Formula & Case & Method & Remark & Mean reaction energy per molecule [eV] \\
\hline
bare W(110) & full inhibitor layer of (tert-butyl)(dimethylamino)dimethylsilane (bound by SiMe2(tBu)(NMe2) → SiC8H20N* + ½ H2), 1.48 nm² cell, 2.0 molecules per nm² & rev-vdW-DF2//r2SCAN+rVV10 & r2SCAN+rVV10 missed its lab check on layers' densities and losses; its electronic state is in doubt & -1.16 \\
clean TiN(100) surface & full inhibitor layer of (dimethylamino)dimethyl(3,3,3-trifluoropropyl)silane (bound by SiMe2(C2H4CF3)(NMe2) → SiC7H15NF3* + ½ H2), lateral cell area 1.78 nm², 1.7 molecules per square nanometre & r2SCAN+rVV10 & this method missed its lab check on layers' densities and losses; this layer may not form & -1.11 \\